DFT results

We ran r2SCAN meta-GGA on TiGeO₄ [I4̄m2] and found that its static dielectric constant is 16.7.

We ran r2SCAN meta-GGA on PbCuScS₃ [Cmcm] and found that its E_form is -1.22 eV/atom.

When MgThTe₃ [Cmcm] is calculated with r2SCAN+rVV10, the E_form is -1.29 eV/atom.

When HfRhGa [P6̄2m] is calculated with r2SCAN, for the best-conducting or the mean polarisation (remark: above a zero of ε1 at 1.49 eV that is too damped to count), the energy ħω_pl of the lowest plasma resonance (highest-conductivity or mean polarisation) is 17.65 eV.

When LiOCN (lithium cyanate) [R3m] is calculated with r2SCAN meta-GGA, the volume per atom is 10.8 Å^3/atom.

We ran DFT (PBE) on Th3Pd3Au [R-3] and found that its volume per atom is 23.6 Å^3/atom.

When SrAl3Si [P4/mmm] is calculated with linear response in PBEsol, the λ_ep is 0.56.

When LiW₂N₄H₃ [R3m] is calculated with r2SCAN with spin-orbit coupling, the r2SCAN spin splitting at the valence band maximum is 425 meV, the r²SCAN spin-splitting energy ΔE at the CBM is 40 meV and the valley splitting energy at the top of the valence band with the r2SCAN meta-GGA is 425 meV.